N12P6SZn4 (space group I-43m) by GW (G0W0@r2SCAN) → calculated band gap 6.00 eV